Compound; Space group; System; Functional; Remark; E_surf [J m-2]
WPtCu intermetallic; P4/nmm; (100) facet, slab thickness = 6.9 Å; r2SCAN+rVV10; -; 3.03
ZrTiAs2; R3m; (11-20) surface, 3.7 Å film; BLYP; doubtful: it includes the strain energy of another functional's geometry; 0.84